formula & system & method & remark & nearest nonbonded approach of adsorbate H to surface O [Å] & largest Δr(Si–N) upon adsorption [Å] \\
\hline
SiMe2(NMe2)2 adsorbed on amorphous SiO2 with 4.1 F per nm² & coverage 0.69 per nm², intact & r²SCAN+rVV10 & one small patch, and a learned potential made the glass; the surface is metastable, as it has a lower form & 2.54 & 0.013 \\